{"formula": "I_Si defect in the topmost plane of the Si-terminated (110) surface of Mo3Si", "xc": "BEEF-vdW on rescaled rev-vdW-DF2 geometries", "remark": "the same calculation in rev-vdW-DF2 missed its lab check on pure metals", "substitution energy (I taken from gaseous HI minus ½ H2, Si returned to solid Si) [eV]": -0.07, "segregation energy (from the like site 3.2 Å deep, negative if this site is favored) [eV]": -5.02}
{"formula": "germanium", "case": "substitutional N impurity neighboring a substitutional Si impurity (N_Ge–Si_Ge), at the measured lattice, charge -1, atom: N with 1 Si at 1.77 Å and 2 Ge at 1.97 to 1.98 Å, part of the defect", "xc": "PBEsol ΔSCF on r²SCAN geometries", "remark": "such values missed their lab check; one k-point can split like atoms by about 0.3 eV", "core-level N 1s binding-energy shift (relative to N on Ge's site at charge -1) [eV]": 0.14}
{"formula": "gaseous SiCpF3⁻", "case": "doublet, anion of: (cyclopentadienyl)trifluorosilane", "xc": "ωB97X-D3(BJ)", "remark": "the ion is at best metastable", "shortest Si-C distance (center to ligand) [Å]": 2.195, "longest Si-C distance (center to ligand) [Å]": 3.623, "shortest Si-F distance (center to ligand) [Å]": 1.644, "longest Si-F distance (center to ligand) [Å]": 1.669, "smallest Cp-Si-F angle [degrees]": 106, "largest Cp-Si-F angle [degrees]": 144}
{"formula": "CuAl2", "sg": "I4/mcm", "case": "Mg migration by the vacancy mechanism, on Al's site, paired with a vacancy of Al", "xc": "RPBE on r²SCAN geometries", "remark": "not checked against measurements; an upper bound; activation energies built on it missed their lab check", "migration barrier (within the (110) plane) [eV]": 1.01, "upper bound on the migration barrier (in all three dimensions) [eV]": 1.32, "top of the highest hop in which the guest moves (above the lowest guest-vacancy pair) [eV]": 0.78}
{"formula": "In-Ga-Zn oxide (amorphous, 2:1:2 metal atomic ratio)", "case": "Zn atom (bonded to 4 O; 3.88 Å from the defect) at an O vacancy (charge 0; the missing O was bonded to 3 In and 1 Ga; nearest metals Ga at 1.6 Å, In at 1.9 Å, In at 2.4 Å, In at 2.4 Å and Ga at 3.5 Å)", "xc": "LAK on r²SCAN geometries", "remark": "such values missed their lab check; a learned potential made the glass", "quadrupole coupling C_Q of ⁶⁷Zn [MHz]": 18.7}
{"formula": "H-terminated GaP(001)-(2×2)", "case": "reaction GaCH3(g) + H* → GaH(CH3)* (insertion in a surface bond) at a surface P atom, 1 H/dimer, cell area 1.18 nm²", "xc": "rev-vdW-DF2//r²SCAN+rVV10", "remark": "not checked against measurements", "activation barrier (from the adsorbed state) [eV]": 0.54, "transition-state energy (relative to the separated reactants) [eV]": -0.20, "reverse barrier [eV]": 1.24}
{"formula": "hexagonal tantalum disilicide", "sg": "P6_222", "case": "missing Ta atom (v_Ta)", "xc": "RPBE", "remark": "the same calculation in r2SCAN missed its lab check on diffusion in compounds", "effective formation energy (stoichiometric crystal at 300 °C) [eV]": 1.77}
{"formula": "AlHF(a) → AlF(a) + H(a) on CoAl(110)-Al/Co", "xc": "rev-vdW-DF2", "remark": "this method puts whole depositions too far uphill", "reaction energy (each species adsorbed separately) [eV]": -0.17}
{"formula": "hydrogenated amorphous silicon nitride (SiN:H) with 20% H (modelled as Si44N62H26)", "case": "reaction Si-H + H2O → Si-OH + H2 of one molecule with one Si-H bond, at one 1.48 Å bond picked for a low product, with the attacked Si bonded to 1 H and 3 N, and the leaving H to 1 Si", "xc": "rev-vdW-DF2 on r²SCAN+rVV10 geometries", "remark": "not checked against measurements; the glass is a bond-switching model", "energy of the molecule beside the bond before it reacts (relative to the free gas and the empty glass) [eV]": -0.65}
{"formula": "cubic zinc monosulfide", "sg": "F-43m", "case": "intrinsic stacking fault (ISF) on (111), n = 2×10²⁰ cm⁻³", "xc": "HSE06 on r²SCAN geometries", "remark": "not checked against measurements", "fault energy [mJ/m²]": 7.5}
{"formula": "bare non-crystalline InGaZnO4", "case": "surface Zn atom (bonded to 3 O, and to F of the adsorbate; 1.8 Å below the adsorbate-free surface's top heavy atom) beside intact adsorbed ClF3, adsorbate coverage of 0.86 per nm²", "xc": "r²SCAN ΔSCF on r²SCAN+rVV10 geometries", "remark": "its lab check passed, but had no case like this; one small patch, and a learned potential made the glass; partly dissociated, with a bond stretched by over 18%; at best metastable, as a reacted form is lower", "core-level Zn 2p3/2 binding-energy shift (relative to the substrate's own line) [eV]": 0.51, "initial-state part of the Zn 2p3/2 shift (relative to the substrate's own line) [eV]": 0.29, "final-state (screening) part of the Zn 2p3/2 shift (relative to the substrate's own line) [eV]": 0.22}
{"formula": "In-Ga-Zn oxide (amorphous, 2:3:1 metal atomic ratio)", "case": "In atom (neighbours O at 2.06, 2.13, 2.14, 2.19, 2.26 and 2.53 Å; nearest metal Ga at 3.07 Å; 4.97 Å from the defect) at an O vacancy holding one H (charge 0; as H on metal; the missing O was bonded to 2 In and 2 Ga; nearest metals In at 1.7 Å, Zn at 1.8 Å, Ga at 2.2 Å, Ga at 3.2 Å and Ga at 3.6 Å)", "xc": "HSE06 on r²SCAN geometries", "remark": "a learned potential made the glass; it may ionize in a larger cell; this form is never the stable one in HSE06", "net s spin on the atom (in its PAW sphere) [electrons]": 0.003, "net p spin on the atom (in its PAW sphere) [electrons]": 0.001, "net d spin on the atom (in its PAW sphere) [electrons]": 0.000}
{"formula": "In-Ga-Zn oxide (amorphous, 4:1:1 metal atomic ratio)", "case": "O atom (neighbours In at 2.12 Å (which has 5 O), In at 2.15 Å (5 O), In at 2.17 Å (5 O), In at 2.20 Å (5 O)), no defects, quench #1, broadening = 1 eV, energy calibrated to expt. ZnO peak", "xc": "r²SCAN with half a core hole", "remark": "not checked against measurements; a learned potential made the glass", "peak cross-section of the O K-edge absorption (1st of 2 peaks) [Mb]": 1.13, "peak cross-section of the O K-edge absorption (2nd of 2 peaks) [Mb]": 1.08}
{"formula": "polar orthorhombic (Pca21) HfO2 with Sc on 6.25% of the cation sites and compensating vacancies on 1.56% of the O sites", "case": "coherently strained (111) film, +1% biaxial, disorder represented by one Hf30Sc2O63 quasirandom cell, single ferroelectric domain, 1-axis long, 3-axis parallel to the fluorite-referenced polarization", "xc": "DFT (LDA)", "remark": "not checked against measurements", "elastic constant C44 [GPa]": 86, "elastic constant C55 [GPa]": 86, "elastic constant C66 [GPa]": 124}
{"formula": "Co at the Σ7 (321)[-111] symmetric tilt grain boundary in fcc Rh", "case": "substituting for Rh, 3.7 solute atoms per nm²", "xc": "r²SCAN + Landauer transport", "remark": "this method missed its lab check on pure metals' clean boundaries; what a magnetic solute adds depends strongly on the functional; may not be converged", "specific resistance of one spin channel alone (spin up) [fΩ m²]": 0.903, "specific resistance of one spin channel alone (spin down) [fΩ m²]": 1.03}
{"formula": "polar orthorhombic HfO2 (Pca21) with clustered Ce dopants on 12.5% of the cation sites", "case": "no applied stress, Hf28Ce4O64 supercell, polarization reversed uniformly by way of the tetragonal phase", "xc": "r²SCAN+rVV10", "remark": "not checked against measurements", "switching barrier [meV per formula unit]": 58.4, "energy of the reversed state relative to the start, with the dopants left in place [meV per formula unit]": 0.0, "spontaneous polarization (half the charge switched along c) [μC/cm²]": 48.3}
{"formula": "In-Ga-Zn oxide (amorphous, 4:2:3 metal atomic ratio)", "case": "O atom (bonded to 2 Ga and 2 Zn; 2.99 Å from the defect) at an O vacancy holding one H (charge +1; as H on metal; the missing O was bonded to 1 In, 1 Ga and 2 Zn; nearest metals Zn at 1.9 Å, Zn at 2.0 Å, Ga at 2.9 Å, Ga at 3.0 Å and In at 3.7 Å)", "xc": "LAK on r²SCAN geometries", "remark": "such values missed their lab check; a learned potential made the glass; includes a lasting rearrangement of the glass; the sign means little, as η is near 1", "quadrupole coupling C_Q of ¹⁷O [MHz]": -2.32}
{"formula": "elemental silicon", "case": "substitutional Zn impurity neighboring interstitial Cu (Zn_Si–Cu_i), lowest formation energy configuration for each q", "xc": "DFT-HSE06", "lowest principal value of the elastic dipole (positive if it expands the crystal) (charge -1, Fermi level at the valence band top) [eV]": 3.7, "middle principal value of the elastic dipole (positive if it expands the crystal) (charge -1, Fermi level at the valence band top) [eV]": 3.7, "highest principal value of the elastic dipole (positive if it expands the crystal) (charge -1, Fermi level at the valence band top) [eV]": 6.7}
{"formula": "amorphous Ga-Zn oxide (Ga:Zn = 1:1)", "case": "O atom (bonded to 3 Ga; 3.17 Å from the defect) at interstitial H (charge -1; as a hydroxyl; nearest metals Ga at 2.4 Å, Zn at 2.4 Å, Ga at 2.7 Å, Ga at 2.8 Å and Ga at 2.8 Å)", "xc": "DFT-r2SCAN", "remark": "not checked against measurements; a learned potential made the glass; metals trap two of the electrons, and in HSE06 such forms are almost never as stable as charge +1; includes a lasting rearrangement of the glass; without the cell's charged background, about 0.2 eV higher per unit of positive charge; with the core hole its sign may differ", "initial-state O 1s binding-energy shift (relative to its element's mean in the defect-free film) [eV]": 0.61, "initial-state O 1s binding-energy shift (relative to the same atom without the defect) [eV]": -0.05}
{"formula": "α-cristobalite SiO2(101) with 4.9 single silanols per nm²", "case": "etch step (*O)2SiF2 + H2S(g) → (*O)SiF2(SH) + *OH (H2S breaking the Si-O back bond; once the site has reacted with 1 HF), 1.63 nm² cell", "xc": "transition-state theory on HSE06-D3(BJ)//r²SCAN+rVV10 with a ωB97M-V cluster correction", "remark": "r2SCAN+rVV10 missed its lab check on barriers; a higher saddle may lie on the way", "log10 of the rate of crossing the barrier in s⁻¹ (from the gas at 1 Torr, per free site, 25 °C)": -23.1, "log10 of the rate of crossing the barrier in s⁻¹ (from the gas at 1 Torr, per free site, 250 °C)": -12.5, "log10 of the rate of crossing the barrier in s⁻¹ (from the gas at 1 Torr, per free site, 600 °C)": -6.7, "log10 of the rate constant of crossing the barrier in s⁻¹ (from the adsorbed state, 25 °C)": -20.6, "log10 of the rate constant of crossing the barrier in s⁻¹ (from the adsorbed state, 250 °C)": -6.9, "log10 of the rate constant of crossing the barrier in s⁻¹ (from the adsorbed state, 600 °C)": 0.4}
{"formula": "gaseous CoF2⁺", "case": "cation of: cobalt difluoride", "xc": "ωB97M-V//ωB97X-D3(BJ)", "ground-state spin multiplicity": 5}
{"formula": "bare rutile TiO2(110)", "case": "ordered monolayer of the thiol C12H26S (R-SH → RS* + H*, R = dodecyl, H* on a surface anion), 3.49 molecules per nm², 2 per cell", "xc": "rev-vdW-DF2", "remark": "this kind of calculation missed its lab check; sensitive to the slab's thickness; such tilts were far too large; protons moved, so the layer isn't quite the equation's product", "mean tilt of the tails from the surface normal [degrees]": 54.5}
{"formula": "BH2F on the (0001) surface of ruthenium", "xc": "detailed balance with unit sticking on rev-vdW-DF2", "remark": "this method missed its lab check on binding energies; a bond is so stretched that an adsorbate may be little more than its pieces", "log10 of the desorption rate constant in s⁻¹ (200 °C)": -7.7, "log10 of the desorption rate constant in s⁻¹ (300 °C)": -3.6, "log10 of the desorption rate constant in s⁻¹ (400 °C)": -0.7}
{"formula": "the reaction HCOOH* → CHOH* + O* on W(110)", "xc": "harmonic transition-state theory on r²SCAN+rVV10//rev-vdW-DF2", "remark": "the same calculation in rev-vdW-DF2 missed its lab check on barriers", "log10 of the forward rate constant in s⁻¹ (200 °C)": 9.8, "log10 of the forward rate constant in s⁻¹ (300 °C)": 10.4, "log10 of the forward rate constant in s⁻¹ (400 °C)": 10.8, "log10 of the backward rate constant in s⁻¹ (300 °C, per site at unit coverages)": -2.8, "log10 of the reaction probability per collision from the gas (300 °C)": 0.0}
{"formula": "Pca2_1 Hf0.5Zr0.5O2:(Gd,Ga) with 3.12% Gd and 3.12% Ga on the cation sublattice and 1.56% charge-compensating V_O on the O sublattice", "case": "zero stress, single Hf15Zr15GdGaO63 SQS, single domain, axis 1 ∥ long axis, axis 3 ∥ P (fluorite reference)", "xc": "r²SCAN+rVV10", "remark": "not checked against measurements", "piezoelectric constant e33 [C/m²]": -1.27, "piezoelectric constant e31 [C/m²]": -1.21, "piezoelectric constant e32 [C/m²]": -1.47, "piezoelectric constant e15 [C/m²]": -0.12, "piezoelectric constant e24 [C/m²]": 0.78}
{"formula": "gaseous Rh(C4H6)", "case": "name: (butadiene)rhodium", "xc": "B2GP-PLYP-D3(BJ)//ωB97X-D3(BJ)", "remark": "not checked against measurements; a ground state's spin is unsure", "adiabatic electron affinity [eV]": 0.81, "anion vertical detachment energy [eV]": 0.95}
{"formula": "SiF3CH3 adsorbed on Si-terminated tetragonal MoSi2(112)", "xc": "rev-vdW-DF2", "C-H bond length within the adsorbate [Å]": 1.10, "C-Si bond length within the adsorbate [Å]": 1.83, "longest Si-F bond length within the adsorbate [Å]": 1.60}
{"formula": "the product complex of the gas-phase ligand exchange SiCl4 + Al(CH3)3 → SiCl3CH3 + Al(CH3)2Cl", "case": "singlet", "xc": "ωB97M-V//ωB97X-D3(BJ)", "remark": "not checked against measurements", "enthalpy at 298 K relative to the separated reactants [kJ/mol]": -134.1}
{"formula": "the gas-phase reaction ZnH(NH2) → ZnH + NH2", "xc": "CCSD(T)//PBE0-D3(BJ)", "remark": "not checked against measurements", "bond dissociation enthalpy at 298 K [kJ/mol]": 368.4}
{"formula": "Al self-diffusion along the Σ11 (332)[1-10] symmetric tilt grain boundary in fcc Al", "xc": "DFT-r2SCAN", "remark": "this method missed its lab check; may depend on the cell's width", "migration barrier of the Al self-interstitial (along [11-3]) [eV]": 0.91}
{"formula": "the aqueous equilibrium [Ge(C3H3O4)(OH)3] + H2O ⇌ [Ge(C3H2O4)(OH)3(H2O)]⁻ + H⁺", "case": "ligand, in any protonation state: malonate", "xc": "r²SCAN-D4/SMD//B3LYP-D4 with no outer waters and a literature proton hydration energy", "remark": "the same calculation in ωB97M-V/SMD missed its lab check; the method's mean absolute error on like measurements is 4.0 log units", "pKa at 25 °C": 2.1}
{"formula": "gas-phase dissociative ionization e⁻ + MoCpCl → MoCp⁺ + Cl + 2 e⁻", "xc": "PBE0-D3(BJ)//ωB97X-D3(BJ)", "remark": "not checked against measurements", "thermochemical threshold energy at 0 K [eV]": 11.07}